DFT results

1. CH₃C(CH₂)(CH₃)N(a) → CH₃C(CH₃)N(a) + CH₂(a) on the molybdenum (111) surface: harmonic transition-state theory on rev-vdW-DF2 (remark: this method missed its lab check on barriers) log10(k_f/s⁻¹) at 200 °C 5.7, log10(k_f/s⁻¹) at 300 °C 7.0, log10(k_f/s⁻¹) at 400 °C 7.9, log10 of the backward rate constant in site⁻¹ s⁻¹ at 300 °C and unit coverages 4.4
2. surface reaction CH₂CCHC_ads → CHCCHC_ads + H_ads on single-crystal Ru(101̄1): harmonic transition-state theory on r2SCAN+rVV10//rev-vdW-DF2 (remark: the same calculation in rev-vdW-DF2 missed its lab check on barriers) log10(k_f/s⁻¹) at 200 °C 11.3, log10(k_f/s⁻¹) at 300 °C 11.6, log10(k_f/s⁻¹) at 400 °C 11.9, log10 of the backward rate constant in site⁻¹ s⁻¹ at 300 °C and unit coverages 6.4
3. surface reaction BH₂F_ads → BH₂_ads + F_ads on single-crystal Rh(111): harmonic transition-state theory on optB88-vdW//rev-vdW-DF2 (remark: the same calculation in rev-vdW-DF2 missed its lab check on barriers; the path may rise further; only an estimate, as no saddle converged) log10(k_f/s⁻¹) at 200 °C 12.2, log10(k_f/s⁻¹) at 300 °C 12.2, log10(k_f/s⁻¹) at 400 °C 12.2, log10 of the backward rate constant in site⁻¹ s⁻¹ at 300 °C and unit coverages 10.2, log10 of the reaction probability per gas-surface collision at 300 °C -0.4
4. splitting of surface-bound C₂H₆ into 2 surface-bound CH₃ fragments on aluminum-terminated Al₃Ti(110): harmonic transition-state theory on r2SCAN+rVV10//rev-vdW-DF2 (remark: the same calculation in rev-vdW-DF2 missed its lab check on barriers) log10(k_f/s⁻¹) at 200 °C -17.0, log10(k_f/s⁻¹) at 300 °C -12.0, log10(k_f/s⁻¹) at 400 °C -8.4, log10 of the backward rate constant in site⁻¹ s⁻¹ at 300 °C and unit coverages -8.3, log10 of the reaction probability per gas-surface collision at 300 °C -24.1
5. dissociation of adsorbed CHNH₂ into CNH₂* and H* on Si-terminated C54 TiSi₂(111): harmonic transition-state theory on optB88-vdW//rev-vdW-DF2 (remark: the same calculation in rev-vdW-DF2 missed its lab check on barriers) log10(k_f/s⁻¹) at 200 °C 5.7, log10(k_f/s⁻¹) at 300 °C 7.1, log10(k_f/s⁻¹) at 400 °C 8.1, log10 of the backward rate constant in site⁻¹ s⁻¹ at 300 °C and unit coverages 9.1
6. SiCl* + H* → HCl* + Si* on Ir(111): harmonic transition-state theory on optB88-vdW//rev-vdW-DF2 (remark: the same calculation in rev-vdW-DF2 missed its lab check on barriers) lg(k_f/s⁻¹) at 200 °C, site-normalised, unit coverages -5.6, lg(k_f/s⁻¹) at 300 °C, site-normalised, unit coverages -2.3, lg(k_f/s⁻¹) at 400 °C, site-normalised, unit coverages 0.0, log10 of the backward rate constant in site⁻¹ s⁻¹ at 300 °C and unit coverages 11.1
7. elementary step SiH₂Cl* → SiH₂* + Cl* at the Co/Si-terminated (110) surface of CoSi₂: harmonic transition-state theory on optB88-vdW//rev-vdW-DF2 (remark: the same calculation in rev-vdW-DF2 missed its lab check on barriers) log10(k_f/s⁻¹) at 200 °C 7.7, log10(k_f/s⁻¹) at 300 °C 8.6, log10(k_f/s⁻¹) at 400 °C 9.3, log10 of the backward rate constant in site⁻¹ s⁻¹ at 300 °C and unit coverages 9.6
8. reaction ScCl₃* + AlH₂* → AlH₂Cl* + ScCl₂* on the Al/Sc-terminated Al₃Sc(111) surface: harmonic transition-state theory on rev-vdW-DF2 (remark: this method missed its lab check on barriers; the saddle is only one stage's, and another may be higher; DFT didn't follow the whole path) lg(k_f/s⁻¹) at 200 °C, site-normalised, unit coverages 2.6, lg(k_f/s⁻¹) at 300 °C, site-normalised, unit coverages 4.5, lg(k_f/s⁻¹) at 400 °C, site-normalised, unit coverages 5.8, log10 of the backward rate constant in site⁻¹ s⁻¹ at 300 °C and unit coverages 13.1
9. breakdown of Rh(CH₂CHCH₂)(CO) already adsorbed on Al/Rh-terminated RhAl(110) into Rh(CH₂CHCH₂)* and CO*: harmonic transition-state theory on r2SCAN+rVV10//rev-vdW-DF2 (remark: the same calculation in rev-vdW-DF2 missed its lab check on barriers) log10(k_f/s⁻¹) at 200 °C 6.1, log10(k_f/s⁻¹) at 300 °C 7.2, log10(k_f/s⁻¹) at 400 °C 8.0, log10 of the backward rate constant in site⁻¹ s⁻¹ at 300 °C and unit coverages 9.8